DFT results

Formula, Symmetry, System, Functional, Calculated energy gap [eV]
(100)-oriented LaCoBN surface, P4/nmm, 12.9 Å thin film, LDA, 0.0